Calculations on Si solute at the Σ5(310)[001] STGB in fcc Cu (solute coverage of one atom per 0.81 nm²) with DFT-r2SCAN (remark: not checked against measurements) yield an E(solute at its most stable site on either fracture surface) − E(solute on a substitutional site in bulk Cu) of -0.47 eV.
Calculations on Ti-segregated Cu(001)/TiN(001) coincidence interface (1 solute per 0.83 nm², 13:9 surface unit cell match, twist angle 33.7°, TiN strain 1.5% and 1.5%) with DFT-r2SCAN (remark: not checked against measurements; an idealized interface, with no sites tried inside the TiN) yield a solute segregation energy to the free Cu fracture surface relative to a substitutional site in bulk Cu (negative if bound) of 0.12 eV.
Calculations on aluminum at the coincidence-lattice interface of copper (111) with the tantalum-terminated (0001) face of WC-type TaN (1 solute per 0.66 nm², 4:3 surface unit cell match, twist angle 30°, TaN strain -0.6% and -0.6%) with DFT-r2SCAN (remark: not checked against measurements; an idealized interface, with no sites tried inside the TaN; the host has moments that may be an artifact; the conductor would break within itself first) yield a solute segregation energy to the free Cu fracture surface relative to a substitutional site in bulk Cu (negative if bound) of -0.17 eV.